Computed values

## LiPrSb2 (P4/nmm, no. 129)
r²SCAN+rVV10 results
remark: 4f moments left out
magnetization M: 0.0 μB/atom

## Al3InMn4 (P4/mmm, no. 123)
DFT-r2SCAN results
density: 5.77 g/cm3
energy relative to the most stable decomposition products: 24 meV/atom
cohesive energy Ec: 3.49 eV/atom
density of states at the Fermi level: 0.35 per eV per atom

## CoSeO3·H2O (P-1, no. 2)
r²SCAN+U results
mean atomic volume: 13 Å³ per atom

## LiNbO6Sc2 (Pmn2_1, no. 31)
DFT-HSE06 results
calculated bandgap: 5.0 eV

## RbFe(SeO4)2 (P321)
r²SCAN+U results
remark: the magnetic order is undecided
maximum local moment m_max: 4.06 μB
Js: 0.30 T
energy of the lowest non-ferromagnetic order relative to the ferromagnetic state: 0.0 meV per magnetic atom

## CeF2O (Pnma, no. 62)
DFT-r2SCAN results
heat of formation: -3.9 eV/atom

## Ba2Mg4PtZn3 (P4mm)
DFT-r2SCAN results
heat of formation: -0.3 eV/atom

## C2NaO2V3 (P6_3/mmc, no. 194)
DFT-r2SCAN results
density: 5.04 g/cm3
energy relative to the most stable decomposition products: 86 meV/atom
cohesive energy Ec: 5.91 eV/atom
density of states at the Fermi level: 0.33 per eV per atom